{"formula": "rhombohedral ordered W0.5Mo0.5O3", "sg": "R3m", "case": "at 8 GPa", "xc": "revPBE0", "minimum optical phonon frequency ω_min at the Γ point (imaginary modes negative) [1/cm]": -99.87}
{"formula": "orthorhombic Al5As4N", "sg": "Imm2", "case": "on the lattice of Ga5NAs4", "xc": "PET-OMat-S (machine-learned potential)", "minimum optical phonon frequency ω_min at the Γ point (imaginary modes negative) [1/cm]": -68.96}
{"formula": "tetragonal CaCu4Mg2", "sg": "I4/mmm", "xc": "hybrid DFT (HSE06)", "remark": "doubtful: it includes the strain energy of another functional's geometry", "heat of formation [eV atom⁻¹]": -0.07}
{"formula": "orthorhombic CaGaLuSi", "sg": "Amm2", "xc": "DFT-PBEsol", "minimum optical phonon frequency ω_min at the Γ point (imaginary modes negative) [1/cm]": 102.3, "total EPC strength λ": 0.438, "electron mean free path (EMFP) at 300 K [nm]": 3.760}
{"formula": "tetragonal KSe8", "sg": "I4/mmm", "xc": "MACE-MPA-0 (machine-learned potential)", "bulk modulus K [GPa]": 18}
{"formula": "tetragonal AgBaCa2", "sg": "P4/mmm", "xc": "r²SCAN+SOC", "heat of formation [eV atom⁻¹]": -0.11}
{"formula": "hexagonal CaGa3Pd2", "sg": "P6/mmm", "xc": "TM", "heat of formation [eV atom⁻¹]": -0.66}
{"formula": "hexagonal Au2GaTi", "sg": "P63/mmc", "xc": "DFT (r2SCAN)", "atomic volume [Å^3/atom]": 17.4}
{"formula": "w-BN", "sg": "P63mc", "case": "+2.4% uniaxial strain along [11-20], other dimensions held", "xc": "GFN1-xTB (tight binding)", "strain energy E_s [meV atom⁻¹]": 9.154, "σ (uniaxial, tension positive) [GPa]": 20.20}
{"formula": "tetragonal CrTa3", "sg": "P4/mmm", "case": "+2% biaxial strain in the (100) plane", "xc": "r²SCAN+SOC", "N(E) within ~0.2 eV of E_F [states/eV per atom]": 1.152, "average band velocity magnitude at E_F [10⁵ m/s]": 4.146, "strain energy E_s [meV atom⁻¹]": 9.254, "⟨σ_∥⟩ (tension positive) [GPa]": 5.040}
{"formula": "tetragonal Al3FeMnZn", "sg": "I4/mmm", "xc": "PET-OMat-S (machine-learned potential)", "remark": "doubtful: it relaxed to a cell whose proportions differ from the given one's by over 8%", "c44 [GPa]": 71.73, "polycrystalline Poisson's ratio ν (Hill average)": 0.351, "aggregate compressional wave velocity V_P [km s⁻¹]": 5.729, "aggregate shear-wave velocity V_S [km s⁻¹]": 2.743, "θ_D^el [K]": 388.3}
{"formula": "monoclinic PdPt2Sc2Zr", "sg": "C2/c", "case": "+2% biaxial strain in the (001) plane", "xc": "DFT (r2SCAN)", "remark": "without LO-TO splitting", "ω_max(Γ) [1/cm]": 227}
{"formula": "tetragonal AlZn", "sg": "I41/amd", "xc": "SG4", "heat of formation [eV atom⁻¹]": 0.03}
{"formula": "tetragonal AlRh", "sg": "I41/amd", "lab value": "AlRh (Pm-3m): density 8.1 g/cm³ (X-ray)", "xc": "DFT (r2SCAN)", "D_calc [g cm⁻³]": 7.860, "avg. NN distance r_NN [Å]": 2.533, "lattice parameter along the a axis [Å]": 3.583, "c lattice constant [Å]": 8.551, "⟨d⟩ from the Rh site to its 12 NNs [Å]": 2.704}
{"formula": "1T-PdSe2", "sg": "P-3m1", "xc": "r²SCAN+rVV10", "N(E) within ~0.4 eV of E_F [states/eV per atom]": 0.373}
{"formula": "orthorhombic AuHf6Pd2W3", "sg": "Cmmm", "xc": "DFT (r2SCAN)", "heat of formation [eV atom⁻¹]": -0.33}